Simulation summary

| Compound | Space group | Case | Functional | Result |
|---|---|---|---|---|
| CaPdAs | I41md | wavelength: 633, thickness: 10 | PBEsol | C* (CIE L*C*h) 4; integrated solar absorptance A_sol of an optically flat surface 50 %; visible light transmittance of a film 10 nm thick 45 %; width of the hyperbolic energy window 0.00 eV; absolute reflectance anisotropy between polarizations at 633 nm 34 points |
| Hg2InNbF6 | P-31m | - | r2SCAN+rVV10 | lowest plasma energy ħω_p over all polarisations 0.12 eV; integrated solar absorptance A_sol of an optically flat surface 43 %; plasmonic figure of merit −ε′/ε″ at 633 nm 1.53; reflectivity R(λ = 633 nm) 55 % |
| tetragonal ZrNBr (zirconium nitride bromide) | I-4m2, No. 119 | - | r2SCAN | clamped-ion dielectric permittivity ε(∞) 5.24 |
| cubic BiAlF6 | Fm-3m, No. 225 | - | r2SCAN | calculated E_gap 6.24 eV |
| orthorhombic Hg2PdF4 | Immm, No. 71 | - | the Bethe-Salpeter equation (on r2SCAN's bands) | first bright exciton's total oscillator strength 2.40 per nm³; energy of the lowest singlet exciton relative to the lowest triplet 768.7 meV; oscillator strength f of the lowest-energy bright exciton, maximized over light polarization 7.2 per nm³; Bethe-Salpeter binding energy Eb of the first singlet exciton 2.554 eV; E(first bright exciton) − E(S1) 2006 meV |
| NaTlS2O6 | R3m | - | HSE06 | calculated E_gap 5.79 eV |
| Ba4Hg | Immm | - | r2SCAN+rVV10 | V/N 52.0 Å^3/atom |
| Ni4CuInGe | P4/mmm | - | r2SCAN | ΔHf -0.10 eV/atom |